- an isolated pair of neutral Cl and Te atoms, lowest electronic state found, relative to the separate atoms: scalar-relativistic ωB97M-V (remark: not checked against measurements) energy relative to the separated atoms at R = 1.2 Å 71.38 eV, energy relative to the separated atoms at R = 1.3 Å 47.20 eV, energy relative to the separated atoms at R = 1.4 Å 30.27 eV, energy relative to the separated atoms at R = 1.5 Å 18.62 eV, energy relative to the separated atoms at R = 1.6 Å 10.74 eV, energy relative to the separated atoms at R = 1.8 Å 2.049 eV
- an isolated pair of neutral He and Ni atoms, lowest electronic state found, relative to the separate atoms: scalar-relativistic PBE0 (remark: not checked against measurements) energy relative to the separated atoms at R = 0.25 Å 762.4 eV, energy relative to the separated atoms at R = 0.3 Å 490.3 eV, energy relative to the separated atoms at R = 0.35 Å 327.1 eV, energy relative to the separated atoms at R = 0.4 Å 225.7 eV, energy relative to the separated atoms at R = 0.45 Å 160.5 eV, energy relative to the separated atoms at R = 0.5 Å 117.2 eV
- an isolated pair of neutral N and Ca atoms, lowest electronic state found, relative to the separate atoms: scalar-relativistic MP2 (remark: not checked against measurements; less sure, as one determinant describes the pair poorly) energy relative to the separated atoms at R = 0.9 Å 40.69 eV
- free pair of neutral potassium and platinum atoms, lowest-lying state found, measured from the free-atom dissociation limit: scalar-relativistic PBE0 (remark: not checked against measurements; lacks spin-orbit coupling, which matters here) energy relative to the separated atoms at R = 1.6 Å 7.519 eV, energy relative to the separated atoms at R = 1.8 Å 1.711 eV, energy relative to the separated atoms at R = 2 Å -0.495 eV, energy relative to the separated atoms at R = 2.2 Å -1.318 eV
- an isolated pair of neutral N and Hf atoms, lowest electronic state found, relative to the separate atoms: scalar-relativistic ωB97M-V (remark: not checked against measurements) energy relative to the separated atoms at R = 0.5 Å 752.2 eV, energy relative to the separated atoms at R = 0.6 Å 414.5 eV, energy relative to the separated atoms at R = 0.7 Å 233.0 eV
- free pair of neutral argon and lanthanum atoms, lowest-lying state found, measured from the free-atom dissociation limit: scalar-relativistic MP2 (remark: not checked against measurements) energy relative to the separated atoms at R = 0.4 Å 3199.5 eV, energy relative to the separated atoms at R = 0.45 Å 2333.8 eV, energy relative to the separated atoms at R = 0.5 Å 1742.7 eV, energy relative to the separated atoms at R = 0.6 Å 995.0 eV, energy relative to the separated atoms at R = 0.7 Å 603.1 eV, energy relative to the separated atoms at R = 0.8 Å 390.4 eV
- an isolated pair of neutral Fe and Ir atoms, lowest electronic state found, relative to the separate atoms: scalar-relativistic PBE0 (remark: not checked against measurements; lacks spin-orbit coupling, which matters here) energy relative to the separated atoms at R = 1 Å 137.6 eV, energy relative to the separated atoms at R = 1.1 Å 81.13 eV, energy relative to the separated atoms at R = 1.2 Å 47.37 eV, energy relative to the separated atoms at R = 1.3 Å 27.34 eV, energy relative to the separated atoms at R = 1.4 Å 15.59 eV, energy relative to the separated atoms at R = 1.5 Å 8.798 eV
- an isolated pair of neutral B and Mg atoms, lowest electronic state found, relative to the separate atoms: scalar-relativistic r2SCAN (remark: not checked against measurements) energy relative to the separated atoms at R = 0.3 Å 690.4 eV, energy relative to the separated atoms at R = 0.35 Å 495.8 eV, energy relative to the separated atoms at R = 0.4 Å 360.0 eV, energy relative to the separated atoms at R = 0.45 Å 264.2 eV, energy relative to the separated atoms at R = 0.5 Å 196.3 eV, energy relative to the separated atoms at R = 0.6 Å 113.2 eV